DFT results

| Formula | Case | Theory | Remark | Result |
|---|---|---|---|---|
| amorphous InGaZnO4 | O atom (bonded to 1 In, 1 Ga and 2 Zn; 2.79 Å from the defect) at interstitial H (charge -1; as a hydroxyl; nearest metals Zn at 2.5 Å, Ga at 2.6 Å, Ga at 2.6 Å, Zn at 2.7 Å and In at 3.0 Å) | r²SCAN | such values missed their lab check; a learned potential made the glass; it may ionize in a larger cell; metals trap two of the electrons, and in HSE06 such forms are almost never as stable as charge +1; includes a lasting rearrangement of the glass | NQCC C_Q for ¹⁷O -2.67 MHz; ηQ 0.80 |
| amorphous In-Ga-Zn-O (In:Ga:Zn = 2:1:1) | O atom (bonded to 3 In at 2.01 to 2.19 Å), pristine, quenched model 7 | LAK on r2SCAN geometries | such values missed their lab check; a learned potential made the glass | NQCC C_Q for ¹⁷O 4.85 MHz |
| amorphous Ga2O3 | O atom (bonded to 3 Ga; 3.57 Å from the defect) at interstitial H (charge -1; as H on metal; nearest metals Ga at 1.5 Å, Ga at 1.9 Å, Ga at 2.9 Å, Ga at 3.2 Å and Ga at 3.3 Å) | LAK on r2SCAN geometries | such values missed their lab check; a learned potential made the glass; usually not the lowest form at this charge | NQCC C_Q for ¹⁷O 4.65 MHz |
| amorphous In-Ga-Zn-O (In:Ga:Zn = 1:2:1) | O atom (bonded to 2 In and 1 Ga at 1.82 to 2.10 Å), pristine, quenched model 2 | r2SCAN with semicore states | such values missed their lab check; a learned potential made the glass | NQCC C_Q for ¹⁷O 5.42 MHz |